{"compound": "CaPbSe2", "space_group": "P4/mmm", "method": "r²SCAN", "remark": "doubtful", "mean electronic relative permittivity": 10.69, "long-wavelength refractive index (mean over directions)": 3.269}
{"compound": "Ba4SeTe3", "space_group": "Cmmm", "system": "-1.6% biaxial strain parallel to (001)", "method": "N12", "mean electronic relative permittivity": 5.842, "long-wavelength refractive index (mean over directions)": 2.417}
{"compound": "Mg2HgZnSe4", "space_group": "P-4m2", "method": "PBEsol", "remark": "doubtful", "mean electronic relative permittivity": 6.880, "lattice thermal conductivity along the c axis at 300 K [W/(m K)]": 0.830, "long-wavelength refractive index (mean over directions)": 2.623}
{"compound": "YTlSe2", "space_group": "R-3m", "method": "PBEsol", "mean electronic relative permittivity": 8.647, "long-wavelength refractive index (mean over directions)": 2.941}
{"compound": "Rb2Sc2F4Br3Cl", "space_group": "I4mm", "method": "r²SCAN", "mean electronic relative permittivity": 2.756, "long-wavelength refractive index (mean over directions)": 1.660, "birefringence (extraordinary less ordinary index)": 0.170}
{"compound": "CaMg3C8", "space_group": "Immm", "method": "AM05", "mean electronic relative permittivity": 4.010, "long-wavelength refractive index (mean over directions)": 2.002}
{"compound": "BeZn3SeTe3", "space_group": "Pmm2", "method": "r2SCAN+D3(BJ)", "mean electronic relative permittivity": 7.332, "long-wavelength refractive index (mean over directions)": 2.708}
{"compound": "orthorhombic barium disilicide", "method": "PBEsol", "remark": "doubtful", "mean electronic relative permittivity": 14.19, "long-wavelength refractive index (mean over directions)": 3.768}
{"compound": "silica", "space_group": "C2", "method": "r2SCAN+D3(BJ)-ATM", "mean electronic relative permittivity": 1.976, "long-wavelength refractive index (mean over directions)": 1.406, "measured": "SiO2 (amorphous): electronic permittivity = 2.1, refractive index = 1.46 (infrared)"}
{"compound": "SrCaPb2O6", "space_group": "Pmc21", "method": "PBEsol", "remark": "doubtful", "mean electronic relative permittivity": 6.310, "long-wavelength refractive index (mean over directions)": 2.512}
{"compound": "MgSeO4", "space_group": "I-4", "system": "+0.75% biaxial strain in the (001) plane", "method": "r2SCAN+D4", "mean electronic relative permittivity": 2.104, "long-wavelength refractive index (mean over directions)": 1.451, "birefringence (extraordinary less ordinary index)": 0.002}
{"compound": "KAgZrF6", "space_group": "P312", "system": "at 20 GPa", "method": "LDA", "mean electronic relative permittivity": 2.868, "long-wavelength refractive index (mean over directions)": 1.694, "birefringence (extraordinary less ordinary index)": -0.109}